{"compound": "AuCsC₂", "space_group": "P4/mmm", "system": "(110) surface plane, 6.7-Å-thick slab", "method": "PBEsol", "calculated smallest direct gap [eV]": 1.895}
{"compound": "RhCoLa₂O₆", "space_group": "R-3", "system": "(11-20) surface plane, 5.6-Å-thick slab", "method": "HISS", "maximum site-projected spin moment [Bohr magnetons]": 1.845}